An antimony-for-selenium substitution (next to 3 Cu and 1 Ge) in orthorhombic copper germanium selenide [Imm2] (1 in 15) was studied in r2SCAN meta-GGA, where its density of states within about 0.4 eV of the Fermi level equals 0.237 states/eV per atom.

Within r2SCAN meta-GGA, rhombohedral Fe7Zr6 [R-3m] is found to have a density of states within about 0.4 eV of the Fermi level of 0.758 states/eV per atom, a spin polarisation near the Fermi level of -13.67 % and a largest spin moment on one atom of 2.319 μB.